{"formula": "third transition state in the aqueous cleavage of the Si-O bond of Si(OSiH3)2(CH3)-OSiH3 (a cluster model of a low-k organosilicate) by water", "case": "3 further explicit waters, in pure water, associative path; at this point: Si-O breaks and 3 H transfers", "xc": "B3LYP-D4/C-PCM", "Si-O distance (bond to the leaving group) [Å]": 1.842, "magnitude of the imaginary frequency [cm-1]": 593}
{"formula": "W on Ga's site with added H near the interface of amorphous Al2O3 on amorphous InGaZnO4", "case": "6.7 Å into the amorphous InGaZnO4 from interface 1", "xc": "DFT (r2SCAN)", "remark": "one site in one model; includes a wider rearrangement of the stack; not checked against measurements", "passivation reaction energy (negative if exothermic) exchanging atoms with H2 molecules (Fermi level at mid-gap of amorphous InGaZnO4) [eV]": -1.38}